DFT results

## O6Pt2Ti in No. 60
r²SCAN+U results
ΔEf: -1.55 eV atom⁻¹

## O6SiSn2Ti in No. 160
HSE06 results
volume: 11.2 Å^3/atom

## AuZn2 in P-62m
r²SCAN results
B0: 108 GPa

## Pd2TiO6 in P42/mnm
r²SCAN+U results
calculated density: 6.22 g/cm³
E_hull (compound itself excluded from the hull): 26 meV/atom

## B4Mn2Ti in No. 71
r²SCAN results
volume: 8.5 Å^3/atom

## Cs2O6TeW in No. 11
HSE06 results
calculated minimum direct energy gap: 3.90 eV
calculated band gap including spin-orbit coupling: 3.89 eV
calculated density: 4.85 g/cm³
E_hull (compound itself excluded from the hull): 77 meV/atom

## (102) HoNiSc surface in No. 62, spin polarization neglected
r²SCAN results
surface energy γ: 1.35 J/m²

## Rb2Se2O7 in C2/c
r²SCAN results
ΔEf: -1.21 eV atom⁻¹

## C5Hf4Sc in No. 87
r²SCAN results
ρ(300 K): 9.3 uOhm cm

## CoFe3Sb12Y in No. 148
r²SCAN results
ΔEf: -0.11 eV atom⁻¹

## Al3GaSb8Te10Zn12 in No. 1
r²SCAN results
calculated density: 5.25 g/cm³
E_hull (compound itself excluded from the hull): 37 meV/atom
cohesive energy Ec: 2.56 eV atom⁻¹

## (112) Co2OsSi4 surface in No. 88, spin polarization neglected
r²SCAN results
surface energy γ: 2.00 J/m²

## Ag3HgO4V in No. 1
r²SCAN results
calculated density: 7.66 g/cm³
E_hull (compound itself excluded from the hull): -41 meV/atom
cohesive energy Ec: 3.97 eV atom⁻¹

## LiIrMo3O8 in P63mc
r²SCAN+U results
volume: 10.8 Å^3/atom

## C54 TiSi2 in Fddd
the RPA on two polymorphs (on r²SCAN's orbitals) results
ΔE_RPA (this structure minus the other): 6 meV/atom

## Ni2ScTi in No. 225
r²SCAN results
calculated density: 6.05 g/cm³
E_hull (compound itself excluded from the hull): 83 meV/atom
cohesive energy Ec: 4.87 eV atom⁻¹
total DOS at the Fermi energy: 0.92 per eV per atom